First-principles data

Q: What does r2SCAN molecular dynamics give for the recoil ejection of H2O from the surface of rearranged amorphous Al₂O₃ with OH, then modified by adding 5.4 HF per nm² (H₂O kicked as a whole along the outward surface normal, no covalent bonds to the surface, O 0.96 Å below the highest atom, 1.11 nm² cell, 0 K) (remark: not checked against measurements; a learned potential made the glass)?
A: The estimated outward kinetic energy of the ejected H₂O after a recoil of 1.199 eV is 0.08 eV and the estimated outward kinetic energy of the ejected H₂O after a recoil of 1.998 eV is 0.84 eV.